DFT results

A surface Zn atom (bonded to 4 O; 1.2 Å below the adsorbate-free surface's top heavy atom; one of 2 alike) beside the adsorbed product of the step O-H* + In(acac)3 → O-In(acac)2* + Hacac on hydroxylated wurtzite ZnO(0001), with 5.6 bridging OH per nm² (coverage 0.92 per nm²) was studied in r2SCAN ΔSCF on r2SCAN+rVV10 geometries (remark: its lab check passed, but had no case like this; the slab has an unscreened polarization field; the slab's own field lowers the top's lines by roughly 0.2 eV against the substrate's; the product may have lower forms), where its Zn 2p3/2 chemical shift referenced to the substrate's own Zn 2p3/2 line equals 0.30 eV and its ΔBE_initial(Zn 2p3/2) vs. substrate peak equals 0.19 eV.